DFT-PBEsol predicts that the band of the Mo-F stretch of F bonded to Mo and W (4 modes per cell) at the reacting site after the step WF6 → WF5* + F* on clean Mo(110) (slab model with a cell area of 1.1 nm²) (remark: the product may have lower forms) has a mean length of the stretching bonds of 2.189 Å.
binary-encounter-Bethe (BEB) theory on G0W0 levels//ωB97X-D3(BJ) predicts that gaseous CBr (name: bromomethylidyne radical) (remark: not checked against measurements) has an electron-impact ionization rate coefficient (Maxwellian electrons, kT = 2 eV) of 1.8e-16 m³/s, an electron-impact ionization rate coefficient (Maxwellian electrons, kT = 3 eV) of 1.4e-15 m³/s, an electron-impact ionization rate coefficient (Maxwellian electrons, kT = 5 eV) of 9.1e-15 m³/s and an electron-impact ionization rate coefficient (Maxwellian electrons, kT = 10 eV) of 4.5e-14 m³/s.
LAK ΔSCF on r²SCAN geometries predicts that an O atom (neighbours Ga at 1.89 Å (which has 4 O), Zn at 1.92 Å (3 O), Zn at 2.06 Å (4 O), Zn at 2.29 Å (4 O); 2.72 Å from the defect) at an O vacancy (charge +2; the missing O was bonded to 1 Ga and 3 Zn; nearest metals Zn at 2.0 Å, Zn at 2.4 Å, Zn at 2.6 Å, Ga at 2.6 Å and Zn at 3.0 Å) in a-GaZnO (Ga:Zn = 1:5) (remark: not checked against measurements; a learned potential made the glass; without the cell's charged background, about 0.2 eV higher per unit of positive charge) has a core-level O 1s binding-energy shift (relative to its element's mean in the defect-free film) of 0.50 eV.
r²SCAN ΔSCF on r²SCAN+rVV10 geometries gives a surface C atom (bonded to 3 H, and to B of the adsorbate; 0.5 Å below the adsorbate-free surface's top heavy atom) beside reacted BH3 (turned into CH6B (with CH3 from the slab, on Si)) on α-cristobalite SiO2(101) with OSiMe3 and OH coverages of 2.4 and 2.4 nm⁻² (adsorption density 0.61 nm⁻²) (remark: its lab check passed, but had no case like this; one of several forms of this termination; other products may be lower) a core-level C 1s binding energy (from the vacuum level of the adsorbate-free surface, calibrated to one measured line) of 288.93 eV.
r²SCAN+rVV10 gives H-terminated Ge(110) (one H per top Ge atom) with 2.2 H per nm² replaced by Br (in-plane supercell area: 1.36 nm2) a number of broken back bonds in the cell of 0.
DFT-r2SCAN predicts that an O atom (bonded to 3 In and 1 Zn; 2.87 Å from the defect) at an O vacancy holding one H (charge -1; as H on metal; the missing O was bonded to 3 In; nearest metals In at 2.1 Å, In at 2.2 Å, In at 2.3 Å, Zn at 3.1 Å and Zn at 3.2 Å) in a-InZnO (In:Zn = 1:1) (remark: not checked against measurements; a learned potential made the glass; it may ionize in a larger cell; metals trap two of the electrons, and in HSE06 such forms are almost never as stable as charge +1; without the cell's charged background, about 0.2 eV higher per unit of positive charge; with the core hole its sign may differ) has an initial-state O 1s binding-energy shift (relative to its element's mean in the defect-free film) of 0.21 eV and an initial-state O 1s binding-energy shift (relative to the same atom without the defect) of 0.07 eV.
r²SCAN+rVV10//rev-vdW-DF2 gives the reaction O2* → 2 O* on Si-terminated Mo3Si(110) precovered with 17.0 O per nm² (periodic surface cell of 1.35 square nanometres) (remark: the same calculation in rev-vdW-DF2 missed its lab check on clean surfaces' barriers; the layer has a lower arrangement that the search missed; the surface itself rearranges; counts from the reactant's rearranged layer; the search may have missed a lower arrangement of the layer; may include a further rebuilding of the surface; any barrier to entering the layer is left out) an energy of the transition state relative to the gas-phase reactant of -2.72 eV.
LAK on r²SCAN geometries predicts that SnO2 (P42/mnm) with I on 2.08% of the O sites (1.1×10²¹ cm⁻³) (periodic array of neutral dopants, at the undoped r2SCAN lattice, site symmetry m, no spin-orbit coupling) (remark: not checked against measurements; another form is close in energy, and other methods may prefer it) has a band velocity relative to the undoped band's (corrected for the array's band folding, at the Fermi surface) of 0.99, a spectral weight kept by the unfolded band (at the Fermi surface) of 91 %, a share of the band on I (at the Fermi surface) of 2.4 % and a share of the band on the replaced atom before doping (at the Fermi surface) of 0.9 %.